Calculated properties

Formula  Space group  Theory  Vibrational free energy (50 K) [meV/atom]  Vibrational free energy (100 K) [meV/atom]  Vibrational free energy (200 K) [meV/atom]  Vibrational free energy (298 K) [meV/atom]  Vibrational free energy (600 K) [meV/atom]  Vibrational free energy (1000 K) [meV/atom]
monoclinic C4H10N2O10Zn  C2/c  r2SCAN+rVV10  191  189  182  172  118  7
hexagonal KCuTe  P63/mmc  r2SCAN+rVV10  20  14  -13  -51  -213  -488
FeSb2  Pnnm  r2SCAN  29  25  5  -27  -165  -409
tetragonal Na4SnS4  P-421c  r2SCAN  32  29  10  -19  -151  -386
orthorhombic BaB4Se7  Pmn21  r2SCAN  53  50  35  12  -98  -301
triclinic Y3CuO6  P-1  r2SCAN  62  61  52  35  -52  -225
monoclinic Ag2MnP2S6  C2/c  r2SCAN+rVV10  43  39  22  -5  -128  -349
orthorhombic Gd5Lu3O12  I212121  r2SCAN  55  53  42  22  -76  -264